Computed values

At the a search for hops corrected in HSE06 (with a learned potential, which alone relaxed some or all structures) level, Al3 Co1 O6 (R-3c) (ion: Cu, by: interstitial, directions: 1) shows a HSE06 migration barrier of interstitial Cu along the lowest-energy path of 2.36 eV.
According to r2SCAN, ordered Mg0.5Zn0.5O (I-42d) has a net magnetization of 0.00 Bohr magnetons per atom.
According to r2SCAN, WCrNi2P4 (Pmmn) has a cell volume per atom of 13.1 Å³/atom.
At the r2SCAN+rVV10 level, NaC (Immm) shows a modulus of rigidity (G) of 26 GPa and a tensile modulus of 62 GPa.